{"compound": "In₂V₂O₇", "space_group": "Cm", "method": "r²SCAN+U", "magnetisation [T]": 0.16}
{"compound": "Sr₂ZnHfSe₅", "space_group": "Cmc2₁", "method": "r²SCAN+rVV10", "electron mass (along a) [m_e]": 0.19, "electron mass (along c) [m_e]": 1.0, "electron mass (along b) [m_e]": 5.5}